According to DFT-r2SCAN, Ni3Sc [No. 166] has a ⟨V_Bader⟩(Sc) of 10.6 Å^3 and a ⟨V_Bader⟩(Ni) of 13.6 Å^3.
According to DFT-r2SCAN, Al5Ru [No. 189] has a ⟨V_Bader⟩(Ru) of 30.8 Å^3 and a ⟨V_Bader⟩(Al) of 11.4 Å^3.
At the DFT-r2SCAN level, AsSc6Se3 [No. 11] shows a ⟨V_Bader⟩(Sc) of 15.6 Å^3, a ⟨V_Bader⟩(As) of 31.1 Å^3 and a ⟨V_Bader⟩(Se) of 30.2 Å^3.
According to DFT-r2SCAN, AlAu6Cu2 [No. 12] has a ⟨V_Bader⟩(Cu) of 11.4 Å^3, a ⟨V_Bader⟩(Au) of 19.0 Å^3 and a ⟨V_Bader⟩(Al) of 6.5 Å^3.
At the r²SCAN+rVV10 level, AuClF2 [No. 52] shows a ⟨V_Bader⟩(Au) of 17.6 Å^3, a ⟨V_Bader⟩(Cl) of 22.4 Å^3 and a ⟨V_Bader⟩(F) of 14.8 Å^3.
At the DFT-r2SCAN level, Cu2Pd5V [No. 139] shows a ⟨V_Bader⟩(V) of 10.1 Å^3, a ⟨V_Bader⟩(Pd) of 15.8 Å^3 and a ⟨V_Bader⟩(Cu) of 11.1 Å^3.
At the r²SCAN+rVV10 level, Ba2S3Zn [No. 62] shows a ⟨V_Bader⟩(Ba) of 26.3 Å^3, a ⟨V_Bader⟩(Zn) of 13.3 Å^3 and a ⟨V_Bader⟩(S) of 30.9 Å^3.
According to DFT-r2SCAN, SnY12Zn6 [No. 204] has a ⟨V_Bader⟩(Y) of 22.0 Å^3, a ⟨V_Bader⟩(Zn) of 29.9 Å^3 and a ⟨V_Bader⟩(Sn) of 50.5 Å^3.